Computed values

With optB88-vdW on rev-vdW-DF2 geometries, we obtain for an ordered monolayer of the thiol C6H6S (R-SH → RS* + ½ H2, R = phenyl) on bare tetragonal W2N(001), of the β-Mo2N type (3.64 molecules per nm², 2 per cell) (remark: not checked against measurements; the uncoated surface has a lower, rebuilt form; a ring has leant over, and binds through its carbons) an energy of reaction per attached molecule starting from the unfunctionalised substrate and the gas (negative if downhill) of -2.67 eV. Calculations on an ordered monolayer of the phosphonic acid C6H6F9O3P (R-PO(OH)2 → RPO3H* + ½ H2, R = 1H,1H,2H,2H-perfluorohexyl) on bare Ta(110) (2.61 molecules per nm², 1 per cell) with r²SCAN+rVV10 on rev-vdW-DF2 geometries (remark: not checked against measurements) yield an energy of reaction per attached molecule starting from the unfunctionalised substrate and the gas (negative if downhill) of -3.84 eV and a φ (uncoated substrate) of 5.02 eV. With r²SCAN+rVV10 on rev-vdW-DF2 geometries, we obtain for an ordered monolayer of the alcohol C12H26O (R-OH → RO* + H*, R = dodecyl, H* on a surface anion) on bare tetragonal SrTiO3(001), SrO-ended (4.95 molecules per nm², 3 per cell) (remark: not checked against measurements) an energy of reaction per attached molecule starting from the unfunctionalised substrate and the gas (negative if downhill) of -2.28 eV. With rev-vdW-DF2, we obtain for an ordered monolayer of the thiol C12H23F3S (R-SH → RS* + ½ H2, R = 12,12,12-trifluorododecyl) on Al(111) (clean surface) (molecules packed at 3.63 per nm², 1 to a cell) (remark: not checked against measurements; a thicker slab binds a little more weakly) an energy of reaction per attached molecule starting from the unfunctionalised substrate and the gas (negative if downhill) of -2.26 eV and a monolayer formation energy per unit area from the uncoated surface and the gas (negative if favourable) of -8.2 eV/nm². Calculations on an ordered monolayer of the carboxylic acid C7H5F9O2 (R-COOH → RCOO* + ½ H2, R = 1H,1H,2H,2H-perfluorohexyl) on clean RuAl(110) (molecules packed at 2.28 per nm², 2 to a cell) with optB88-vdW on rev-vdW-DF2 geometries (remark: not checked against measurements; r2SCAN+rVV10's magnetism here may be an artefact) yield an energy of reaction per attached molecule starting from the unfunctionalised substrate and the gas (negative if downhill) of -1.98 eV. With BEEF-vdW on rev-vdW-DF2 geometries, we obtain for an ordered monolayer of the phosphonic acid C12H27O3P (R-PO(OH)2 → RPO3H* + ½ H2, R = dodecyl) on bare CoSi2(111), ending in a Si-Co-Si trilayer (4.1 molecules per nm², 2 per cell) (remark: not checked against measurements; a proton has passed between the heads, so the equation gives their average form; includes a rearrangement of the surface) an energy of reaction per attached molecule starting from the unfunctionalised substrate and the gas (negative if downhill) of -2.47 eV. Calculations on an ordered monolayer of the sulfonic acid C18H38O3S (R-SO3H → RSO3* + ½ H2, R = octadecyl) on W(110) (clean surface) (molecules packed at 4.04 per nm², 2 to a cell) with rev-vdW-DF2 (remark: not checked against measurements) yield an energy of reaction per attached molecule starting from the unfunctionalised substrate and the gas (negative if downhill) of -3.84 eV, a monolayer formation energy per unit area from the uncoated surface and the gas (negative if favourable) of -15.5 eV/nm² and a φ (uncoated substrate) of 5.06 eV. With optB88-vdW on rev-vdW-DF2 geometries, we obtain for an ordered monolayer of the thiol C6H6S (R-SH → RS* + H*, R = phenyl, H* on a surface anion) on clean rutile TiO2(110) slab (molecules packed at 2.61 per nm², 1 to a cell) (remark: not checked against measurements; sensitive to the slab's thickness) an energy of reaction per attached molecule starting from the unfunctionalised substrate and the gas (negative if downhill) of -1.30 eV.